reaction Rh(acac)(cod)* + O* → Rh(CH3C(O)CHC(CH2)O)(cod)* + OH* on Rh(111) precovered with 5.1 O per nm², 1.57 nm² cell, acac: acetylacetonate, cod: 1,5-cyclooctadiene by optB88-vdW//rev-vdW-DF2 (remark: the same calculation in rev-vdW-DF2 missed its lab check on clean surfaces' barriers; the clean surface's cell may differ in width) => transition-state energy relative to that on the clean surface, both referenced to the gas phase 0.97 eV